Calculated properties

When tetragonal ScZr2Zn (P4mm) is calculated with r2SCAN, the 3d orbital population per Sc atom (occupied states) is 1.9, the normalized first moment of the occupied Sc 3d projected density of states about EF is -1.23 eV, the 4d orbital population per Zr atom (occupied states) is 3.2, the normalized first moment of the occupied Zr 4d projected density of states about EF is -1.38 eV, the 3d orbital population per Zn atom (occupied states) is 9.9 and the normalized first moment of the occupied Zn 3d projected density of states about EF is -7.25 eV.